- BiSbS₃ [No. 8]: PBE+D3(BJ) mean distance between the S site and its first-shell neighbors 2.710 Å
- Sr₄ScNbS₈ [No. 12]: PBE mean distance between the S site and its first-shell neighbors 2.532 Å
- CaCH₂S₃Cl [No. 12]: PBEsol mean distance between the S site and its first-shell neighbors 1.527 Å
- AuBiS₂ [No. 156], on the lattice of AuBiSe2: PBEsol (remark: doubtful) mean distance between the S site and its first-shell neighbors 2.705 Å
- HfSnS4 [Cm]: r2SCAN mean distance between the S site and its first-shell neighbors 2.575 Å
- dichlorotrisulfane [No. 14]: r²SCAN+D3(BJ) mean distance between the S site and its first-shell neighbors 2.514 Å
- Cu₂P₂S₇ [No. 12]: PBEsol mean distance between the S site and its first-shell neighbors 2.083 Å
- Ta₃S₄ [No. 12]: PBE mean distance between the S site and its first-shell neighbors 2.540 Å
- InAlS3 [Cm]: r2SCAN mean distance between the S site and its first-shell neighbors 2.398 Å
- ordered In₀.₅GaAl₀.₅S₃ [No. 8]: PBEsol mean distance between the S site and its first-shell neighbors 2.374 Å
- SnMoS₄ [No. 10]: r²SCAN+rVV10 mean distance between the S site and its first-shell neighbors 2.473 Å
- In2GaAlS6 [Cm]: PBEsol mean distance between the S site and its first-shell neighbors 2.441 Å